| Compound | Symmetry | Case | Method | Remark | Result |
|---|---|---|---|---|---|
| InGaZnO$_{4}$ | P2/m, #10 | chromium substitutional on gallium, cation-ordered cell, M = 2 μB at charge +1, M = 3 μB at charge 0 | DD-r2SCAN | - | mass-weighted atomic displacement between the relaxed +1 and 0 charge states 2.98 amu^½ Å; max. atomic displacement, +1/0 0.20 angstrom |
| α-quartz SiO2 | P3221 | Sn on Si's site, net spin 0 μB at charge 0 and 1 μB at charge -1 | HISS | the same atoms are lower as another defect; this method missed its lab check | (0/-) defect level above the top of the valence band 7.14 eV; (0/-) defect level below the bottom of the conduction band 1.84 eV |